With LDA, we obtain for yttrium-doped ZrO2, monoclinic P21/c polymorph, 6.25% cation-site substitution, 1.56% of O sites vacant as compensation (film constrained in plane to the (001) net of the polar phase, biaxially strained by -3%, own lowest-energy orientation, alloy modeled by one Zr30Y2O63 SQS) (remark: not checked against measurements) a shortest edge of the pseudocubic cell of 4.881 Å, a middle edge of the pseudocubic cell of 5.064 Å and a longest edge of the pseudocubic cell of 5.424 Å.
With r2SCAN+rVV10//rev-vdW-DF2, we obtain for HCOOH adsorbed on Mo(110) precovered with 8.0 Cl per nm² (1.12 nm² cell) (remark: the same calculation in rev-vdW-DF2 missed its lab check on clean surfaces) an adsorption energy (negative if bound) of -0.73 eV and a change in adsorption energy from the clean surface (positive if weaker) of 1.20 eV.
Calculations on the gas-phase reaction PH2(OiPr) → PH3 + Me2CO with r2SCAN-D4//PBE0-D3(BJ) (remark: not checked against measurements) yield a reaction enthalpy at 298 K of 37.9 kJ/mol.
Calculations on SiMe3(OH) adsorbed on bare Ru(0001) (adsorbed as the whole molecule, 0.99 per square nanometre) with vdW-DF2 yield a shortest bond from adsorbate O to surface Ru of 2.36 Å.
With rev-vdW-DF2, we obtain for the band of the symmetric C-H stretch of CH3 bonded to N (6 modes per cell) at the reacting site after the step Si-H* + Hf(NMe2)4 → Si-Hf(NMe2)3* + HNMe2 on H-terminated Si0.5Ge0.5(100)-(2×1) (one H per dimer atom) (cell area 1.2 nm²) (remark: one random arrangement of the alloy; the product may have lower forms) a harmonic wavenumber (intensity-weighted mean) of 2860 cm-1.
Calculations on a Ga atom (neighbours O at 1.84, 1.93, 1.93, 1.94 and 2.15 Å; nearest metal Ga at 2.87 Å; 2.54 Å from the defect) at interstitial H (charge 0; as H on metal; nearest metals Zn at 1.8 Å, Zn at 2.3 Å, Ga at 2.5 Å, Ga at 2.9 Å and Ga at 3.1 Å) in gallium zinc oxide (amorphous, 5 Ga per 1 Zn) with HSE06 on r2SCAN geometries (remark: a learned potential made the glass; this method's Ga and In couplings were 30 to 70% too small in two measured radicals; the isotropic part lacks core polarization; this form is never the stable one in HSE06) yield an isotropic ⁶⁹Ga hyperfine coupling of -30.1 MHz, a principal ⁶⁹Ga hyperfine value (smallest in size) of -29.1 MHz, a principal ⁶⁹Ga hyperfine value (middle in size) of -30.2 MHz and a principal ⁶⁹Ga hyperfine value (largest in size) of -31.0 MHz.
With r2SCAN with HSE06 band edges, we obtain for the point defect Pd_i in c-indium(III) oxide (optimal growth conditions for doping, Pd at 0 eV on a chemical-potential scale where the pure element is 0) (remark: a lower state may be missing; an unsure finite-size correction; not checked against measurements) a formation energy with Fermi level at valence band top (charge +4) of -2.34 eV and a formation energy with Fermi level at valence band top (charge +3) of -1.66 eV.
With r2SCAN+rVV10, we obtain for the reaction O-H* + MoOF4 → O-MoOF3* + HF on methylated amorphous SiO2 (a model of SiOCH), with 2.8 Si-CH3 and 1.4 OH per nm² (1.45 nm² cell) (remark: not checked against measurements; one patch of a glass that a learned potential made; the slab may have a lower form) a reaction energy (from the separated reactants to the adsorbed products) of -0.61 eV, a reaction energy (from the separated reactants to the separated products) of -0.03 eV and a desorption energy of the gaseous product of 0.58 eV.
Calculations on the aqueous cleavage of the Si-O bond of Si(C2H5)(OH)2-OSiH3 (a cluster model of a low-k film or a silane's monolayer) by OH⁻ (3 extra explicit H2O, [etchant] = 1 M, associative pathway) with ωB97M-V/SMD//B3LYP-D4 (remark: this method missed its lab check; the change with temperature is unreliable) yield a Gibbs energy barrier at 80 °C (largest rise from the reactants or any minimum reached first) of 68.5 kJ/mol and a log10 of the Eyring rate per bond in s⁻¹ (80 °C, 1 mol/L of etchant) of 2.7.
With scalar-relativistic r2SCAN, we obtain for an isolated neutral H–B atom pair (spin-polarized (unrestricted), lowest state found) a net number of unpaired spins (0.6 Å apart) of 0.00, a net number of unpaired spins (0.7 Å apart) of 0.00, a net number of unpaired spins (0.8 Å apart) of 0.00, a net number of unpaired spins (0.9 Å apart) of 0.00 and a net number of unpaired spins (1 Å apart) of 0.00.
With harmonic transition-state theory on RPBE//rev-vdW-DF2, we obtain for the reaction CH2CHCH2* → CH2CHCH* + H* on Ni(111) a log10 of the forward rate constant in s⁻¹ (200 °C) of 7.5, a log10 of the forward rate constant in s⁻¹ (300 °C) of 8.5, a log10 of the forward rate constant in s⁻¹ (400 °C) of 9.2 and a log10 of the backward rate constant in s⁻¹ (300 °C, per site at unit coverages) of 8.5.
Calculations on the dissociation of MoO(NH)(OH)* into MoO(OH)* and NH* on Mo/N-terminated β-Mo2N(001) with rev-vdW-DF2 (remark: this method puts whole depositions too far uphill) yield a reaction energy (each species adsorbed separately) of -0.50 eV.
Calculations on the gas-phase reaction SbH2F → SbH2 + F with a collision-limit estimate on CCSD(T)//PBE0-D3(BJ) (remark: not checked against measurements) yield a log10 of an upper bound on the high-pressure rate constant in s⁻¹ (200 °C) of -29.4, a log10 of an upper bound on the high-pressure rate constant in s⁻¹ (300 °C) of -21.4 and a log10 of an upper bound on the high-pressure rate constant in s⁻¹ (400 °C) of -15.7.
With PBEsol on r2SCAN geometries, we obtain for Zr on Ga's site at the extrinsic stacking fault on (0001) in GaN (P63mc) (charge +1) (remark: not checked against measurements) a segregation energy (on the site nearest the fault plane, negative if bound, from the side of the polar fault on which the guest's energy is lower) of 0.241 eV and a segregation energy (on the lowest site near the fault, negative if bound, from the side of the polar fault on which the guest's energy is lower) of 0.057 eV.
Calculations on Fe on W's site at the top of the slip by 1/2[1-11] on (110) in W (Im-3m) with PBEsol on r2SCAN geometries (remark: not checked against measurements) yield a segregation energy (on the site nearest the fault plane, negative if bound) of -0.477 eV.
Calculations on N migration by the interstitial mechanism in V (Im-3m) (at the highest saddle for diffusion in three dimensions, N next to 4 V) with r2SCAN (remark: run without spin, though r2SCAN would give the crystal moments; rough, from a coarse k-mesh) yield a relaxation volume of 7.1 Å³.